DFT results

* 1T-stannic sulfide, wavelength: 662: hybrid DFT (HSE06) real part of the complex refractive index at 662 nm from HSE06 bands 2.76, HSE06 birefringence at 662 nm 0.070